Calculated properties

Formula & Space group & Case & Method & Remark & Result \\
\hline
amorphous InGaZnO_x (In/Ga/Zn molar ratio 3/2/1) & - & In atom (bonded to 6 O; 2.44 Å from the defect) at an O vacancy (charge +2; the missing O was bonded to 2 In and 1 Ga; nearest metals In at 2.0 Å, In at 2.4 Å, Ga at 2.6 Å, Ga at 3.0 Å and Ga at 3.4 Å) & HSE06 on r²SCAN geometries & such values missed their lab check, which had only other elements; a learned potential made the glass & ¹¹⁵In C_Q -163 MHz \\
o-HfO$_{2}$ & No. 29 & point defect $\mathrm{C_{O}}$, charge +1, spin 1/2, on the O site with 4 Hf at a mean 2.18 Å, about C1 symmetry, nucleus: O with 3 Hf at 2.04 to 2.22 Å, 2.56 Å from the atom with the most spin & PBEsol on HSE06 geometries & the electron may be partly the host's own & isotropic ¹⁷O hyperfine constant A$_{iso}$ -16.9 MHz; ¹⁷O dipolar hyperfine coupling T (A∥ = a$_{iso}$ + 2T) -6.90 MHz; oxygen-17 quadrupole coupling constant (QCC) 1.66 MHz; integrated spin magnetization in the atom's Voronoi volume 0.048 electrons \\
the reaction C2H5* → C2H4* + H* on Ni-terminated δ-Ni2Si(100) (axes b < a < c) & - & - & optB88-vdW//rev-vdW-DF2 & the same calculation in rev-vdW-DF2 missed its lab check & forward barrier E$_{a}$,fwd, referenced to the adsorbed reactant 0.35 eV \\
F-for-N substitution in a monoclinic HfO$_{2}$(010) stack with TiN(001) electrodes on both sides & - & site in the electrode's interface layer (interface 1), CN(Ti) = 5, 9.4×10¹³ cm⁻² & DFT-HSE06 & one site in one model; only its sign was checked against measurements & Δφ$_{bn}$ (positive if EWF rises) -0.13 eV \\
bare ruthenium(0001) & - & butanal adsorbed, 1.01 nm² supercell, gas pressure 10 Pa & transition-state theory on rev-vdW-DF2//r²SCAN+rVV10 & this method missed its lab check on desorption & common logarithm of the fraction of sites occupied by the intact molecule at equilibrium at 250 °C, disregarding reactions -0.9 \\
COH* → CO* + H* on the Si-terminated tetragonal WSi$_{2}$(112) surface & - & - & harmonic transition-state theory on optB88-vdW//rev-vdW-DF2 & the same calculation in rev-vdW-DF2 missed its lab check on barriers & log10 of the forward rate coefficient in s⁻¹ at 200 °C 6.8; log10 of the forward rate coefficient in s⁻¹ at 300 °C 7.9; log10 of the forward rate coefficient in s⁻¹ at 400 °C 8.6 \\
substitutional nitrogen impurity (N_O) in amorphous In-Ga-Zn-O of composition In:Ga:Zn = 4:1:1 & - & 4-fold O site, pre-defect In–O distances 2.14/2.18/2.24/2.40 Å & DFT-r2SCAN & a learned potential made the glass; not checked against measurements, and a related check on crystals missed; a single hole may be bound too weakly; one site in one model & (+/0) level's depth below the conduction band minimum 0.66 eV; (0/-) level's depth below the conduction band minimum 0.29 eV; (+/0) level relative to the valence band maximum 0.40 eV; (0/-) level relative to the valence band maximum 0.77 eV \\
amorphous InGaZnO_x (In/Ga/Zn molar ratio 1/3/6) & - & O atom (bonded to 1 In and 2 Zn; 3.14 Å from the defect) at an O vacancy (charge +2; the missing O was bonded to 1 In, 2 Ga and 1 Zn; nearest metals Zn at 2.3 Å, In at 2.6 Å, Ga at 2.8 Å, Ga at 2.9 Å and Ga at 3.1 Å) & LAK on r²SCAN geometries & such values missed their lab check; a learned potential made the glass & C_Q(¹⁷O) 3.96 MHz \\
BN & No. 216 & 30° partial dislocation of Shockley type, dislocation with b = 1/6⟨112⟩ lying along ⟨110⟩ in the (111) slip plane, lowest-lying core structure located, periodic dipole model, 12 Å between cores & DFT-r2SCAN & not checked against measurements; the cell has little or no gap, so it may not be converged & mean core energy of the B and N cores for a core radius of one Burgers vector 0.638 eV/Å; average line energy of the B- and N-terminated dislocation cores, sum of core, elastic strain and fault terms 1.485 eV/Å \\
bare C54 TiSi$_{2}$(001) surface & - & inhibitor layer of butanal (bound by butanal → C4H7O* + H*), 1.57 nm² supercell & r²SCAN+rVV10 & this method missed its lab check on layers' densities and losses; the slab has a lower form & saturation packing density, limited by available sites or by a loss of over 1.4 eV in energy gain relative to the first molecule 3.8 molecules per nm² \\
gaseous Rh(allyl)3 & - & name: tris(allyl)rhodium & B2GP-PLYP-D3(BJ)//ωB97X-D3(BJ) & not checked against measurements & IP_ad 6.99 eV; adiabatic EA with rearrangement of the anion -0.25 eV; vertical detachment energy of the isomerized anion 1.09 eV \\
alpha-Al$_{2}$O$_{3}$ & No. 167 & point defect $\mathrm{Al_{i}}$, charge +2, spin 1/2, about C3 symmetry, nucleus: Al with 3 O at 1.77 Å and 1 Al at 2.25 Å, with the most spin & r²SCAN on HSE06 geometries & this charge is never the stable one & e²qQ/h of ²⁷Al -17.6 MHz; integrated spin magnetization in the atom's Voronoi volume 0.347 electrons \\
NbSi$_{2}$ & No. 180 & freestanding nanowire (growth direction [10-10], diameter 0.45 nm), wire stoichiometry Nb$_{3}$Si$_{6}$, 9 atoms in the 1D unit cell, temperature 300 K, axial current flow & PBEsol on rescaled r²SCAN geometries & not checked against measurements; partly reconstructed from the ideal cut; very sensitive to the Fermi level & conductance in the ballistic limit (Fermi energy shifted by -0.2 eV) 1.87 G₀; conductance in the ballistic limit (Fermi energy shifted by -0.1 eV) 2.31 G₀; conductance in the ballistic limit (Fermi energy shifted by +0.1 eV) 1.21 G₀; conductance in the ballistic limit (Fermi energy shifted by +0.2 eV) 2.01 G₀ \\
Cu-for-In substitution in a freestanding monolayer of InSe & - & - & rev-vdW-DF2 & such values missed their lab check & (0/-) level relative to the valence band maximum 1.21 eV; (0/-) level's depth below the conduction band minimum 0.25 eV; ε(0/-1) − E$_{vac}$ -4.95 eV; (-/2-) level relative to the valence band maximum 2.04 eV; (-/2-) level's depth below the conduction band minimum -0.58 eV; ε(-1/-2) − E$_{vac}$ -4.12 eV \\
CH2CO adsorbed on Ir(211) & - & - & rev-vdW-DF2 & this method missed its lab check on binding energies & Gibbs adsorption energy within the harmonic approximation at 200 °C and 10 Pa -0.96 eV; Gibbs adsorption energy within the harmonic approximation at 300 °C and 10 Pa -0.71 eV; Gibbs adsorption energy within the harmonic approximation at 400 °C and 10 Pa -0.46 eV \\
bare tungsten(110) & - & MoOCl4 adsorbed on a full inhibitor layer of pyridine (bound by pyridine → C5H4N* + ½ H2; 4.7 per nm²), 1.48 nm² supercell & transition-state theory on rev-vdW-DF2//r²SCAN+rVV10 & not checked against measurements; each molecule is taken to wait as the bound ion; the adsorbed precursor is ionized, so this holds only at about one per cell; with estimated vibrations & Arrhenius activation energy of molecular desorption at 400 °C 2.00 eV; log10 of the molecular desorption rate constant in s⁻¹ at 250 °C -2.7; log10 of the molecular desorption rate constant in s⁻¹ at 400 °C 1.6; log10 of the molecular desorption rate constant in s⁻¹ at 550 °C 4.3 \\
HfO$_{2}$/SiO$_{2}$ gate stack on Si(110) & - & O atom (bonded to 4 Hf at 2.08 to 2.41 Å; 3.5 Å into the amorphous HfO2 from the SiO2/HfO2 interface nearest the channel's lower face) in a stack & PBEsol ΔSCF on HSE06 geometries & atoms' shifts narrowly missed their lab check; one small model of the interface; includes this model's interface dipole & O 1s core-level shift relative to the mean binding energy inside the amorphous SiO$_{2}$ on the channel's top face -1.38 eV; initial-state O 1s CLS vs. the mean line inside a-SiO$_{2}$ on the upper channel face -0.23 eV; O 1s BE shift due to final-state effects, relative to the average line inside the amorphous SiO$_{2}$ layer on the upper side of the channel -1.15 eV \\
gaseous TiCl3(NHMe) & - & name: trichloro(methylamido)titanium & ωB97X-D3(BJ) & - & Ti partial atomic charge (Hirshfeld) 0.46 e; lowest net atomic charge on Cl from Hirshfeld population analysis -0.17 e; highest net charge on an individual chlorine atom from Hirshfeld population analysis -0.14 e; Hirshfeld charge on the methylamido ligand 0.02 e \\
gaseous MoMe⁻ & - & quintet, anion of: methylmolybdenum & ωB97M-V//ωB97X-D3(BJ) & - & relative electronic energy of the septet state (quintet = 0) 0.37 eV \\
the gas-phase reaction NbOCl3 → NbOCl2 + Cl & - & - & rev-vdW-DF2//PBE0-D3(BJ) & not checked against measurements & reaction enthalpy at 298 K 455.3 kJ mol⁻¹ \\
Sc-substituted wurtzite GaN (16.7% cation-site substitution) & - & zero stress, one Ga$_{40}$Sc$_{8}$N$_{48}$ special quasirandom structure (SQS) & DFT (LDA) & not checked against measurements & basal-plane static dielectric constant at fixed strain 10.36; ε$_{33}$^S (static) 11.94 \\
B-Ta$_{2}$O$_{5}$ & - & point defect $\mathrm{Cr_{Ta}}$ & DFT-HSE06 & a further charge may be stable; this method missed its lab check & most positive thermodynamically stable charge state 1 e; q$_{min}$ (lowest stable charge state) -2 e \\
gas-phase reaction LaCp2Ph → LaCp2 + Ph & - & - & a collision-limit estimate on ωB97M-V//PBE0-D3(BJ) & not checked against measurements & maximum possible log10 k∞ at 200 °C, k∞ in s⁻¹ -19.0; maximum possible log10 k∞ at 300 °C, k∞ in s⁻¹ -12.4; maximum possible log10 k∞ at 400 °C, k∞ in s⁻¹ -7.9 \\
AgBi$_{6}$S$_{9}$ & No. 12 & relaxed using the r2SCAN functional, b the shortest axis and c the longest & r²SCAN+SOC & without dispersion, so weakly bound layers or chains may lie too far apart & mean Fermi velocity v$_{F}$ 5.16 ×10⁵ m/s \\
the reaction H2* → 2 H* on Al/Ir-terminated IrAl(110) & - & - & optB88-vdW//rev-vdW-DF2 & the same calculation in rev-vdW-DF2 missed its lab check; it probably has a faster way to split; the saddle is mainly another motion than the bond's breaking & forward barrier E$_{a}$,fwd, referenced to the adsorbed reactant 0.13 eV; apparent activation energy relative to the gas-phase reactant 0.08 eV \\
the gas-phase dissociation HfF2Cl2 → HfF2Cl + Cl & - & - & PBE0-D3(BJ)//ωB97X-D3(BJ) & not checked against measurements & BDE(0 K) 5.21 eV \\
single gas-phase pair of neutral K and Rb atoms & - & lowest electronic state found, relative to the separated-atom limit & scalar-relativistic ωB97M-V & not checked against measurements & interaction energy at a separation of 1.2 Å 72.13 eV; interaction energy at a separation of 1.3 Å 51.74 eV; interaction energy at a separation of 1.4 Å 37.39 eV; interaction energy at a separation of 1.5 Å 27.18 eV; interaction energy at a separation of 1.6 Å 19.79 eV; interaction energy at a separation of 1.8 Å 10.43 eV \\
wurtzite-type AlN with calcium substituted on 16.7% and titanium on 16.7% of the cation sites & - & zero stress, single Al$_{32}$Ca$_{8}$Ti$_{8}$N$_{48}$ SQS, monodomain state & DFT-HSE06 & not checked against measurements & e33 piezoelectric coefficient 1.30 C/m2; e31 piezoelectric coefficient -0.63 C/m2; e15 piezoelectric coefficient -0.27 C/m2; e31,f piezoelectric coefficient of a substrate-clamped film -1.23 C/m2 \\
MgO & - & point defect $\mathrm{P_{O}}$, charge +1, spin 1, about D3d symmetry, nucleus: O with 6 Mg at 2.10 to 2.16 Å, 2.96 Å from the atom with the most spin, mean of 6 alike & DD-PBE0 on HSE06 geometries & - & isotropic ¹⁷O hyperfine constant A$_{iso}$ -13.5 MHz; ¹⁷O dipolar hyperfine coupling T (A∥ = a$_{iso}$ + 2T) -6.16 MHz; oxygen-17 quadrupole coupling constant (QCC) 0.92 MHz; integrated spin magnetization in the atom's Voronoi volume 0.073 electrons \\
Al-terminated Al$_{3}$Ti(110) surface with adsorbed Al(N(CH$_{3}$)$_{2}$)F & - & - & rev-vdW-DF2 & - & net Bader charge of the adsorbate -0.57 e; ΔΦ upon adsorption (1 adsorbate per 1.4 nm²) -0.12 eV; highest unscaled harmonic adsorbate frequency ω$_{max}$ 2981 1/cm \\
the gas-phase dissociation GeFCl → GeF + Cl & - & - & B2GP-PLYP-D3(BJ)//ωB97X-D3(BJ) & not checked against measurements & BDE(0 K) 4.19 eV \\
ZrO$_{2}$ (polar orthorhombic, No. 29) doped with Al and Ta on 6.25% and 6.25% of the cation sites respectively & - & cell relaxed to zero stress, single Zr$_{28}$Al$_{2}$Ta$_{2}$O$_{64}$ SQS, all units switched together through Pbcm, oxygen penetrating the cation planes & r²SCAN+rVV10 & - & average displacement of the anions with respect to the cations 0.772 Å; anion effective charge Z$_{eff}$ averaged over its displacement -2.02 e \\